Calculated properties

Task: estimate the GW (G₀W₀@HSE06) result for ZnIn2ZrN4 (I-4).
Answer: calculated smallest direct gap 3.057 eV